{"compound": "monoclinic barium scandium gold telluride BaScAuTe3(001) surface", "space_group": "P21/m", "system": "9.6 Å thick layer", "method": "rev-vdW-DF2", "E_vac − E_VBM [eV]": 4.86}
{"compound": "tetragonal magnesium carbide MgC2(100) surface", "space_group": "P42/mnm", "system": "7.8 Å thick layer", "method": "LDA", "E_vac − E_VBM [eV]": 6.30}
{"compound": "SmOF", "space_group": "Pnma", "system": "(001) surface, 3.4 Å film", "method": "HSE12", "E_vac − E_VBM [eV]": 7.70}
{"compound": "double perovskite In2MnNiO6(010) surface", "system": "5.3 Å thick layer", "method": "r2SCAN+rVV10", "E_vac − E_VBM [eV]": 6.03}
{"compound": "orthorhombic strontium magnesium oxide SrMg2O3(100) surface", "space_group": "Immm", "system": "8.3 Å thick layer", "method": "HSE06", "E_vac − E_VBM [eV]": 5.04}
{"compound": "BaZn2Sb2", "space_group": "Pnma", "system": "(010) surface, 4.5 Å film", "method": "LDA", "E_vac − E_VBM [eV]": 4.05}
{"compound": "orthorhombic ZrSnS3Se", "space_group": "Pmn21", "system": "atomically thin sheet, N = 5 layers", "method": "HISS+SOC", "remark": "doubtful", "E_vac − E_VBM [eV]": 6.86}
{"compound": "rhombohedral ordered PbS0.5Te0.5(11-20) surface", "space_group": "R3m", "system": "10.6 Å thick layer", "method": "r2SCAN+rVV10+SOC", "E_vac − E_VBM [eV]": 4.77}
{"compound": "Hf2TiS5Se", "space_group": "Cm", "system": "sheet, 1 layer", "method": "rVV10", "E_vac − E_VBM [eV]": 6.11}
{"compound": "orthorhombic Tl2O2ClBr", "space_group": "Pmm2", "system": "atomically thin sheet, layer count 1", "method": "PBEsol+D3", "remark": "doubtful", "E_vac − E_VBM [eV]": 7.21}
{"compound": "Mg3S2Se", "space_group": "Immm", "system": "(010) surface, 10.6 Å film", "method": "PBEsol", "E_vac − E_VBM [eV]": 5.16}
{"compound": "intermetallic Sr2Sn", "system": "thin (001)-oriented layer, thickness ~10 Å, Eu replacing the outermost Sr atoms", "method": "r2SCAN", "E_vac − E_VBM [eV]": 2.68}
{"compound": "rhombohedral potassium iridium selenide KIrSe2(11-20) surface", "space_group": "R-3m", "system": "11.6 Å thick layer", "method": "LDA", "E_vac − E_VBM [eV]": 3.79}
{"compound": "CsC2N5", "space_group": "C2/c", "system": "(001) surface, 15.0 Å film", "method": "LDA", "E_vac − E_VBM [eV]": 6.59}
{"compound": "beta-TeO3(10-10) surface", "system": "7.2 Å thick layer", "method": "PBEsol", "E_vac − E_VBM [eV]": 8.27}
{"compound": "monoclinic Mo2SSe2Te", "space_group": "Cm", "system": "atomically thin sheet, N = 2 layers", "method": "LDA", "remark": "doubtful", "E_vac − E_VBM [eV]": 5.35}
{"compound": "rhombohedral cesium potassium cadmium phosphide Cs2K2CdP2(11-20) surface", "space_group": "R-3m", "system": "11.5 Å thick layer", "method": "PBEsol", "E_vac − E_VBM [eV]": 2.58}
{"compound": "rubidium silver chloride RbAg2Cl3", "system": "thin (010)-oriented layer, thickness t ≈ 8 Å (ordered-cell indices), Cu substitution at the outermost Ag sites", "method": "HISS", "E_vac − E_VBM [eV]": 5.89}
{"compound": "rhombohedral chromium iodide CrI3", "space_group": "R-3", "system": "atomically thin sheet, layer count 1", "method": "rVV10", "E_vac − E_VBM [eV]": 5.85}
{"compound": "monoclinic SnFBr", "space_group": "P21/m", "system": "atomically thin sheet, N = 3 layers", "method": "HSEsol", "remark": "doubtful: the cells may differ in a second way, such as a distortion that only some of them made, so their differences needn't come from the stated change", "E_vac − E_VBM [eV]": 6.13}
{"compound": "UTi2O6", "space_group": "C2/m", "system": "(110) surface, 3.4 Å film", "method": "PBEsol", "E_vac − E_VBM [eV]": 3.93}
{"compound": "wurtzite-derived BeSiN2(010) surface", "system": "11.5 Å thick layer", "method": "HLE17", "E_vac − E_VBM [eV]": 7.66}
{"compound": "monoclinic Cd2ZnS2Te(010) surface", "space_group": "Cm", "system": "6.2 Å thick layer", "method": "HISS+SOC", "E_vac − E_VBM [eV]": 6.39}
{"compound": "monoclinic beryllium zinc telluride BeZnTe2(010) surface", "space_group": "Cm", "system": "6.2 Å thick layer", "method": "PBEsol+D3(BJ)", "E_vac − E_VBM [eV]": 5.39}
{"compound": "monoclinic sodium tantalum bromide NaTaBr6", "space_group": "C2/m", "system": "atomically thin sheet, N = 2 layers", "method": "SG4", "E_vac − E_VBM [eV]": 6.79}
{"compound": "tetragonal Sr2TiO3F2(100) surface", "space_group": "P4/nmm", "system": "7.5 Å thick layer", "method": "PBEsol", "E_vac − E_VBM [eV]": 5.74}
{"compound": "orthorhombic tin telluride Sn2Te3", "space_group": "Pnma", "system": "atomically thin sheet, layer count 1", "method": "r2SCAN+rVV10", "E_vac − E_VBM [eV]": 5.19}
{"compound": "Cs2In2As2S", "system": "(110) film, about 12 Å thick (on the ordered crystal's own axes), with Tl for the outermost Cs", "method": "HSE06", "E_vac − E_VBM [eV]": 5.15}
{"compound": "Ba2BiSbO6", "space_group": "C2/m", "system": "(010) surface, 6.0 Å film", "method": "BEEF-vdW", "E_vac − E_VBM [eV]": 5.34}
{"compound": "tetragonal cesium palladium hydride Cs2PdH4(100) surface", "space_group": "P42/mnm", "system": "12.2 Å thick layer", "method": "WC", "E_vac − E_VBM [eV]": 4.01}
{"compound": "In2Ga4Te3S3", "system": "atomically thin sheet", "method": "TASK", "remark": "doubtful", "E_vac − E_VBM [eV]": 5.84}
{"compound": "orthorhombic zinc tin oxide Zn2SnO4(110) surface", "space_group": "Cmmm", "system": "9.6 Å thick layer", "method": "HSE06", "E_vac − E_VBM [eV]": 7.37, "measured": "Zn2SnO4 (Fd-3m): ionisation energy 7.94 eV"}